Formula  System  Method  Remark  ²⁹Si HFC Axx (principal value of smallest magnitude) [MHz]  ²⁹Si hyperfine parameter A2 (principal values ordered by magnitude) [MHz]  ²⁹Si HF tensor principal value Aii (largest in magnitude) [MHz]
c-Si  defect pair of a substitutional Au impurity and an interstitial C atom (Au_Si–C_i), charge -2, spin 1/2, about Cs symmetry, nucleus: Si with 4 Si at 2.34 to 2.36 Å, 3.23 Å from the atom with the most spin, mean of 2 alike  HSE06  the isotropic part lacks core polarization  -26.5  -27.4  -37.2